{"formula": "Pb2YNbO6", "sg": "C2/m", "xc": "LMBJ", "electron effective mass [m₀]": 1.03}
{"formula": "Hf2Ni2GaBi", "sg": "P-4m2", "xc": "DFT (PBEsol)", "bulk modulus B0 [GPa]": 136}
{"formula": "LaInS2", "sg": "R-3m", "xc": "B1WC", "calculated direct band gap [eV]": 2.610}
{"formula": "C14H12Br4", "sg": "P-1", "xc": "HSE06+D3", "remark": "doubtful", "hole eff. mass (directional harmonic avg.) [m₀]": 2.160}
{"formula": "AlBiS", "sg": "C2/m", "xc": "MS1", "calculated electronic band gap [eV]": 0.71}
{"formula": "YSe", "sg": "Fm-3m", "case": "at the lattice parameters of YPo", "xc": "r2SCAN meta-GGA", "mean nearest-neighbour distance [Å]": 3.168, "average nearest-neighbor distance at the 6-coordinate Se site [Å]": 3.168}
{"formula": "MnTe2", "sg": "Cmce", "xc": "v2-sregTM", "density of states N(E) averaged over approximately EF ± 0.2 eV [states/eV per atom]": 0.534, "electron spin polarization in an energy window around EF [%]": 27.25, "maximum atom-resolved spin moment [Bohr magnetons]": 3.153, "observed": "MnTe2 (pyrite, Pa-3): ordered moment = 5 μB (for Mn)"}
{"formula": "As2SeSBr2", "sg": "Pm", "xc": "rev-vdW-DF2", "electron effective mass [m₀]": 0.26}
{"formula": "Eu2BiSb2", "sg": "Immm", "case": "-1% uniaxial strain along [010]", "xc": "DFT (PBEsol)", "volume [Å³/atom]": 29.5}
{"formula": "GeSeTe", "sg": "Immm", "xc": "HSE06+D3(BJ)", "volume [Å³/atom]": 28.3}
{"formula": "Sr2TeCl2", "sg": "P-3m1", "case": "at the lattice parameters of Ca2TeCl2", "xc": "r²SCAN+D3(BJ)", "bulk modulus B0 [GPa]": 66}
{"formula": "GaY2N3", "sg": "Amm2", "xc": "PET-MAD-S 1.6 (machine-learned potential)", "lowest zone-centre optic mode frequency (negative when imaginary) [cm^-1]": -261.0}
{"formula": "MnIrZn4", "sg": "C2/m", "case": "+1% uniaxial deformation along [100]", "xc": "DFT (PBEsol)", "magnetization M [μ_B/atom]": 0.00}
{"formula": "Hf2ZrSe4Te2", "sg": "P-3m1", "case": "+1% biaxial strain in the (0001) plane", "xc": "r²SCAN+D3(BJ)", "energy relative to the unstrained structure [meV/atom]": 1.745, "avg. in-plane stress (+ = tension) [GPa]": 1.135}
{"formula": "Pb2SnZnTe4", "sg": "Pm", "xc": "WC", "calculated electronic band gap [eV]": 0.75}
{"formula": "Mg3HfTi2Ag6", "sg": "Cmmm", "case": "-2% uniaxial deformation along [100]", "xc": "r2SCAN meta-GGA", "longest Mg–neighbour distance in the first coordination sphere [Å]": 3.047, "average lateral strain [%]": 0.847}